Calculated properties

HSE06 ΔSCF on r2SCAN+rVV10 geometries predicts that a surface N atom (bonded to N and 2 Si; 0.9 Å below the adsorbate-free surface's top heavy atom) beside adsorbed atomic O on beta-Si3N4 (0001) (clean surface) (coverage 0.67 per nm²) (remark: its lab check passed, but had no case like this; the surface is metastable, as it has a lower form; a bond of the surface opens) has a N 1s core-level binding energy (CLBE, from the surface's pre-adsorption vacuum level, aligned to one measured peak) of 404.05 eV and a N 1s binding energy shift relative to the substrate peak of 1.39 eV.

PBEsol ΔSCF on r2SCAN+rVV10 geometries predicts that an N atom (in C9H24N3Zr; bonded to 2 C and Zr; one of 3 alike) of the adsorbed product of the step O-H* + Zr(NEtMe)4 → O-Zr(NEtMe)3* + HNEtMe on (101) surface of α-cristobalite SiO2 with a single-silanol density of 4.9 nm⁻² (coverage 0.61 per nm²) (remark: its lab check passed, but had no case like this; the product may have lower forms) has a N 1s core-level binding energy (CLBE, from the surface's pre-adsorption vacuum level, aligned to one measured peak) of 403.11 eV.